First-principles data

r2SCAN-D4//PBE0-D3(BJ) run on the gas-phase reaction WOCl4 + HF → WOFCl3 + HCl finished: 298 K reaction enthalpy = -26.2 kJ mol⁻¹
ωB97M(2)//PBE0-D3(BJ) run on gas-phase reaction Al(CH3)I2 → AlI2 + CH3 (remark: not checked against measurements) finished: ΔHr(T = 298 K) = 338.5 kJ mol⁻¹
rev-vdW-DF2//PBE0-D3(BJ) run on gas-phase reaction Al(CH3CH(CH2)CH3)2(dmap) → Al(CH3CH(CH2)CH3)2 + dmap, dmap: 1-dimethylamino-2-propoxide (remark: not checked against measurements) finished: ΔHr(T = 298 K) = 504.7 kJ mol⁻¹
ωB97M-V//ωB97X-D3(BJ) run on gas-phase abstraction Ir(acac)(CO)2 + OH → Ir(CH3C(O)CHC(CH2)O)(CO)2 + H2O, acac: acetylacetonate (remark: this method missed its lab check on transition metals' reaction enthalpies) finished: ΔHr(T = 298 K) = -94.6 kJ mol⁻¹, reaction Gibbs free energy (T = 100 °C, p = 1 bar) = -97.6 kJ mol⁻¹, reaction Gibbs free energy (T = 200 °C, p = 1 bar) = -98.8 kJ mol⁻¹, reaction Gibbs free energy (T = 300 °C, p = 1 bar) = -100.0 kJ mol⁻¹, reaction Gibbs free energy (T = 400 °C, p = 1 bar) = -101.4 kJ mol⁻¹
CCSD(T)//PBE0-D3(BJ) run on the gas-phase reaction AsH2(vinyl) → AsH3 + C2H2 (remark: not checked against measurements) finished: 298 K reaction enthalpy = 139.8 kJ mol⁻¹
r2SCAN-D4//ωB97X-D3(BJ) run on gas-phase reaction Al(CH3CH(CH3)O)(CH3)2 + Si(O)(OSiH3)3 → Al(CH3CH(CH2)O)(CH3)2 + Si(OH)(OSiH3)3, second reactant: a molecular model of a non-bridging oxygen, which is an Si-O radical; surface modeled: silica (remark: not checked against measurements; the pair has a much lower bound form, so the molecule may stay on the site instead) finished: ΔHr(T = 298 K) = -82.2 kJ mol⁻¹
r2SCAN-D4//PBE0-D3(BJ) run on gas-phase reaction SiMe3(iBu) → SiHMe3 + Me2C=CH2 (remark: not checked against measurements) finished: 298 K reaction enthalpy = 104.9 kJ mol⁻¹
r2SCAN-D4//PBE0-D3(BJ) run on the gas-phase reaction CH3CH(CH3)NCHCHNH → CH3CHCH2 + NHCHCHNH (remark: not checked against measurements) finished: ΔHr(T = 298 K) = 99.3 kJ mol⁻¹
RPBE//PBE0-D3(BJ) run on gas-phase reaction cyclo[C(CH2)CHCHCHCH] → cyclo[C(CH2)CHCCHCH] + H (remark: not checked against measurements) finished: ΔHr(T = 298 K) = 457.2 kJ mol⁻¹
r2SCAN+rVV10//PBE0-D3(BJ) run on gas-phase reaction Al(CH3CH(CH3)O)(C2H5)2 → Al(C2H5)2(CH3) + CH3CHO (remark: not checked against measurements) finished: ΔHr(T = 298 K) = 181.9 kJ mol⁻¹
PW6B95-D3(BJ)//ωB97X-D3(BJ) run on gas-phase reaction HfCl4 + C6H5OH → Hf(OC6H5)Cl3 + HCl, second reactant: a molecular model of a phenolic hydroxyl; surface modeled: an oxidised carbon mask, or a resist (remark: not checked against measurements) finished: ΔHr(T = 298 K) = 2.0 kJ mol⁻¹
r2SCAN+rVV10//PBE0-D3(BJ) run on gas-phase reaction SiCl3OCH(CH2N(CH3)2)(CH3) → SiCl3OCH(CH2NCH3)(CH3) + CH3 (remark: not checked against measurements) finished: ΔHr(T = 298 K) = 276.3 kJ mol⁻¹
PBE0-D3(BJ) run on gas-phase reaction Mg(nPr)2 → MgH(nPr) + propene (remark: not checked against measurements) finished: 298 K reaction enthalpy = 100.0 kJ mol⁻¹, ΔS_rxn at 298 K and 1 bar = 170 J/(mol K)
PBE0-D3(BJ) run on the gas-phase reaction Hf(NMe2)4 + H2S → Hf(NMe2)3(SH) + HNMe2 (remark: not checked against measurements) finished: 298 K reaction enthalpy = -45.2 kJ mol⁻¹, ΔS_rxn at 298 K and 1 bar = 19 J/(mol K)
PW6B95-D3(BJ)//ωB97X-D3(BJ) run on the gas-phase protolysis Rh(Me-amd)(CO)2 + HI → RhI(CO)2 + HMe-amd, HMe-amd: N,N'-dimethylacetamidine, Me-amd: N,N'-dimethylacetamidinate (remark: the same calculation in ωB97M-V missed its lab check on transition metals' reaction enthalpies) finished: ΔHr(T = 298 K) = 10.1 kJ mol⁻¹
RPBE//PBE0-D3(BJ) run on gas-phase reaction CH3NCCH2 → CH2CN + CH3 finished: ΔHr(T = 298 K) = 203.5 kJ mol⁻¹
CCSD(T)//ωB97X-D3(BJ) run on gas-phase oxidative addition of SiH4 to IrCl(CO)3 to form IrH(SiH3)Cl(CO)3 (remark: the same calculation in ωB97M-V missed its lab check on transition metals' reaction enthalpies) finished: ΔHr(T = 298 K) = -53.7 kJ mol⁻¹
ωB97M-V//PBE0-D3(BJ) run on gas-phase reaction MoO3 → MoO2 + O (remark: not checked against measurements) finished: ΔHr(T = 298 K) = 556.0 kJ mol⁻¹
r2SCAN-D4//PBE0-D3(BJ) run on gas-phase reaction SnMe4 + H2O → SnMe3(OH) + CH4 (remark: not checked against measurements) finished: 298 K reaction enthalpy = -59.3 kJ mol⁻¹
PW6B95-D3(BJ)//ωB97X-D3(BJ) run on vapor-phase abstraction reaction of SiCl(CH3)3 with hydrogen atoms producing SiCl(CH2)(CH3)2 and H2 finished: ΔHr(T = 298 K) = -7.4 kJ mol⁻¹
r2SCAN-D4//ωB97X-D3(BJ) run on gas-phase reaction HfCp2Cl2 + SiH3OH → Hf(OSiH3)Cp2Cl + HCl, second reactant: a molecular model of a lone silanol, in its smallest model; surface modeled: silica (remark: not checked against measurements) finished: ΔHr(T = 298 K) = 11.1 kJ mol⁻¹
ωB97M-V//ωB97X-D3(BJ) run on bimolecular gas-phase addition step NH3 + MoO2I2 → MoO(NH2)(OH)I2 (remark: not checked against measurements) finished: ΔHr(T = 298 K) = 20.1 kJ mol⁻¹, reaction Gibbs free energy (T = 100 °C, p = 1 bar) = 72.8 kJ mol⁻¹, reaction Gibbs free energy (T = 200 °C, p = 1 bar) = 86.6 kJ mol⁻¹, reaction Gibbs free energy (T = 300 °C, p = 1 bar) = 100.2 kJ mol⁻¹, reaction Gibbs free energy (T = 400 °C, p = 1 bar) = 113.4 kJ mol⁻¹
r2SCAN-D4//PBE0-D3(BJ) run on the gas-phase reaction WCl5 + H2O → WCl4(OH) + HCl (remark: not checked against measurements; spin-orbit coupling is treated only roughly) finished: 298 K reaction enthalpy = -11.6 kJ mol⁻¹
r2SCAN-D4//ωB97X-D3(BJ) run on MoOCl3 + BH3 → MoH(O)Cl2 + BH2Cl (gas-phase ligand exchange) (remark: not checked against measurements) finished: ΔHr(T = 298 K) = -4.8 kJ mol⁻¹